Calculated properties

[DFT (LDA)] zinc-blende SiGe [F-43m, cubic], (110) slab, 13.8 Å layer with hydrogen surface passivation: electron affinity = 3.7 eV
[DFT (r2SCAN)] Cd2SeTe [P3m1, trigonal], (11-20) slab, film thickness 8.9 Å: avg. NN distance rNN = 2.661 angstrom, slab thickness between the outermost nuclei = 7.523 angstrom, minimum distance between any two atoms = 2.585 angstrom